{"formula": "cadmoselite (cadmium selenide)", "case": "H dopant on a Se site", "xc": "r2SCAN+rVV10 with HSE06 band edges", "remark": "this method missed its lab check", "highest stable charge [e]": 1, "lowest stable charge [e]": 0.00}
{"formula": "YAl3N4", "sg": "Cm", "case": "Fe on Y's site, an ordered alloy", "xc": "DD-RSH-CAM", "remark": "a charge may not be stable; the carriers may be the host's own; a further charge may be stable; this method missed its lab check", "highest stable charge [e]": 3}
{"formula": "Sn on Mo's site in free-standing monolayer 2H-MoTe2", "xc": "HSE", "remark": "a charge is only barely stable", "highest stable charge [e]": 1, "lowest stable charge [e]": -2}
{"formula": "diamond cubic silicon", "sg": "Fd3̄m", "case": "substitutional Bi", "xc": "r2SCAN with HSE06 band edges", "remark": "a further charge may be stable; this method missed its lab check", "highest stable charge [e]": 1, "lowest stable charge [e]": 0.00}
{"formula": "4H-SiC", "sg": "P63mc", "case": "Y on C's site, on the 2a site with 4 Si neighbours at a mean 1.89 Å", "xc": "DD-RSH-CAM", "remark": "a further charge may be stable; a charge may not be stable; this method missed its lab check", "highest stable charge [e]": 5}
{"formula": "zinc-blende indium(III) arsenide", "sg": "F4̄3m", "case": "C dopant on an As site", "xc": "HSE", "remark": "this method missed its lab check", "highest stable charge [e]": 0.00, "lowest stable charge [e]": -1}
{"formula": "rhombohedral Sb2Te3", "sg": "R-3m", "case": "interstitial F", "xc": "HSE", "remark": "a lower state may be missing; this method missed its lab check", "highest stable charge [e]": 0.00, "lowest stable charge [e]": -1}
{"formula": "trigonal yttrium oxyfluoride", "case": "interstitial Ru", "xc": "HSE", "remark": "a lower state may be missing; a charge may not be stable; the carriers may be the host's own; this method missed its lab check", "highest stable charge [e]": 5}
{"formula": "zinc-blende gallium(III) arsenide", "case": "Li dopant on a Ga site", "xc": "HSE", "remark": "a further charge may be stable", "highest stable charge [e]": 0.00, "lowest stable charge [e]": -2}
{"formula": "zinc-blende Ge₀.₅Si₀.₅", "sg": "F4̄3m", "case": "Fe dopant on a Ge site", "xc": "HSE", "remark": "a further charge may be stable; this method missed its lab check", "highest stable charge [e]": 0.00}
{"formula": "CuAu-I Ga₀.₅Al₀.₅As", "case": "Ag dopant on a Ga site, alloy with ordered site occupancies", "xc": "r2SCAN with HSE06 band edges", "remark": "a further charge may be stable", "highest stable charge [e]": 0.00, "lowest stable charge [e]": -2}
{"formula": "zinc-blende cadmium sulphide", "case": "interstitial Cr", "xc": "r2SCAN with HSE06 band edges", "remark": "a lower state may be missing; a charge may not be stable; a further charge may be stable", "highest stable charge [e]": 3}
{"formula": "cubic STO", "sg": "Pm3̄m", "case": "As dopant on an O site", "xc": "HSE", "remark": "a further charge may be stable; not checked against measurements", "highest stable charge [e]": 5, "lowest stable charge [e]": -1}
{"formula": "tetragonal stannous oxide", "case": "Ta dopant on a Sn site", "xc": "r2SCAN+rVV10 with HSE06 band edges", "remark": "a further charge may be stable; a charge may not be stable; this method missed its lab check", "highest stable charge [e]": 2}
{"formula": "diamond-cubic germanium", "case": "interstitial Ru", "xc": "r2SCAN with HSE06 band edges", "remark": "a lower state may be missing; a further charge may be stable; this method missed its lab check", "highest stable charge [e]": 0.00, "lowest stable charge [e]": -1}
{"formula": "anatase titania", "sg": "I4₁/amd", "case": "Bi dopant on a Ti site", "xc": "DD-RSH-CAM", "remark": "this method missed its lab check", "highest stable charge [e]": 1, "lowest stable charge [e]": -1}
{"formula": "zinc-blende gallium(III) phosphide", "case": "H dopant on a P site", "xc": "HSE", "highest stable charge [e]": 2, "lowest stable charge [e]": -2}
{"formula": "ferroelectric orthorhombic hafnia", "case": "Sc dopant on a Hf site", "xc": "HSE", "remark": "not checked against measurements", "highest stable charge [e]": 1, "lowest stable charge [e]": -1}
{"formula": "zinc-blende AlP", "sg": "F-43m", "case": "Ru on Al's site", "xc": "DD-RSH-CAM", "highest stable charge [e]": 1, "lowest stable charge [e]": -1}
{"formula": "YAG (yttrium aluminum garnet)", "case": "Si dopant on an Al site, Wyckoff position 24d, coordinated by 4 O at an average distance of 1.77 Å", "xc": "DD-RSH-CAM", "remark": "a further charge may be stable; this method missed its lab check", "highest stable charge [e]": 1, "lowest stable charge [e]": 0.00}
{"formula": "zinc-blende aluminum arsenide", "case": "Ca dopant on an Al site", "xc": "DD-RSH-CAM", "remark": "this method missed its lab check", "highest stable charge [e]": 1, "lowest stable charge [e]": -1}
{"formula": "hafnium orthosilicate", "sg": "I4₁/amd", "case": "interstitial H", "xc": "r2SCAN with HSE06 band edges", "remark": "a lower state may be missing", "highest stable charge [e]": 1, "lowest stable charge [e]": -1}
{"formula": "orthorhombic tantalum(V) nitride", "case": "interstitial H", "xc": "DD-RSH-CAM", "remark": "a lower state may be missing; this method missed its lab check", "highest stable charge [e]": 1, "lowest stable charge [e]": 0.00}
{"formula": "GeSi3", "sg": "P-4m2", "case": "Y on Si's site, an ordered alloy, on the 2g site with 2 Si + 2 Ge neighbours at a mean 2.38 Å", "xc": "HSE", "remark": "a further charge may be stable; this method missed its lab check", "highest stable charge [e]": 1, "lowest stable charge [e]": -1}
{"formula": "hexagonal boron nitride", "case": "interstitial P", "xc": "HSE", "remark": "a lower state may be missing; a further charge may be stable; this method missed its lab check", "highest stable charge [e]": 3, "lowest stable charge [e]": -2}
{"formula": "cristobalite-like germanium diselenide", "sg": "I4̄2d", "case": "Mo dopant on a Ge site", "xc": "r2SCAN+rVV10 with HSE06 band edges", "remark": "a charge may not be stable", "highest stable charge [e]": 2}
{"formula": "indium gallium zinc oxide", "sg": "R3m", "case": "Rh dopant on a Zn site", "xc": "r2SCAN with HSE06 band edges", "remark": "a further charge may be stable", "highest stable charge [e]": 3, "lowest stable charge [e]": 0.00}
{"formula": "β-gallium(III) oxide", "case": "Mo dopant on a Ga site, at the 4i position with 4 O nearest neighbours at 1.85 Å on average", "xc": "DD-RSH-CAM", "highest stable charge [e]": 3, "lowest stable charge [e]": 0.00}
{"formula": "an adatom of Au on free-standing monolayer MoS2 (2H) under 4% biaxial tension", "xc": "HSE", "highest stable charge [e]": 1, "lowest stable charge [e]": 0.00}
{"formula": "zinc-blende ZnSe", "case": "Ge dopant on a Se site", "xc": "r2SCAN with HSE06 band edges", "highest stable charge [e]": 2, "lowest stable charge [e]": -2}
{"formula": "calcium fluoride", "sg": "Fm3̄m", "case": "O dopant on a F site", "xc": "HSE", "remark": "the carriers may be the host's own; a charge may not be stable; not checked against measurements", "highest stable charge [e]": 2}
{"formula": "HfZrO4", "sg": "P-1", "case": "interstitial Al, an ordered alloy", "xc": "r2SCAN with HSE06 band edges", "remark": "a lower state may be missing; a further charge may be stable", "highest stable charge [e]": 3, "lowest stable charge [e]": 1}